AgAlSSe [R3m, no. 160] (+3% (0001) biaxial strain, out-of-plane dimension fixed) was studied in revPBE+D3(BJ), where its softest optical mode frequency at q = 0 (negative if unstable) equals 42.68 cm⁻¹.

MgAu2C2 [P-3m1, no. 164] was studied in PET-OMat-S (machine-learned potential), where its softest optical mode frequency at q = 0 (negative if unstable) equals -122.5 cm⁻¹.

Within PET-OMat-S (machine-learned potential), YInAlN3 [Imm2, no. 44] is found to have a softest optical mode frequency at q = 0 (negative if unstable) of -250.2 cm⁻¹.

Mg4CdZnO6 [P-3m1, no. 164] was studied in SevenNet-0 (machine-learned potential), where its softest optical mode frequency at q = 0 (negative if unstable) equals 68.64 cm⁻¹.